Calculated properties

AMSET without the carriers' screening of phonons (r2SCAN's bands fitted to HSE06's, with spin-orbit coupling) run on Cu₂MgSiSe₂S₂ (space group #31), temperature: 600, bands: hse06, carriers: electrons, doping: 19 finished: Seebeck coefficient calculated with AMSET at 600 K and an electron concentration of 10¹⁹ cm⁻³ = -207 μV K⁻¹, AMSET-calculated power factor (PF) at 600 K, maximised over electron concentration = 5.1 μW/(cm K²), maximum n-type power factor along the best axis at 600 K (AMSET) = 5.9 μW/(cm K²), n-type power factor anisotropy at 600 K (AMSET, best-axis peak over worst-axis value at the same doping) = 1.4, maximum n-type thermoelectric figure of merit at 600 K for an assumed κL = 0.26
r2SCAN+rVV10 run on KGaSb₄ (space group #62) finished: calculated band gap = 0.55 eV